Calculated properties

When a 2D sheet of BiSbTe₃ (R3m) (1L) is calculated with PBEsol+D3(BJ), the cleaving energy is 0.80 J/m².
We ran PBEsol on K2TaNbO6 (P4/mmm) and found that its modulus of rigidity (Hill average) is 124.4 GPa, its modulus of elasticity (Hill average) is 308.4 GPa, its elastic tensor component C11 is 354.1 GPa, its elastic tensor component C12 is 159.5 GPa, its elastic tensor component C13 is 77.37 GPa and its elastic tensor component C33 is 437.1 GPa.
We ran PBE on the (100) surface of Ni-Cu-Al compound NiCuAl (I4mm) (4.4 Å thin film) and found that its vacuum work function is 4.50 eV.
When the Mn-Fe compound MnFe₂ (P3̄m1) is calculated with PBE, the a is 4.013 Å, the c is 2.430 Å, the crystallographic density D_x is 8.165 g/cm3, the average distance from each atom to its closest neighbor is 2.430 Å and the smallest interatomic separation is 2.430 Å.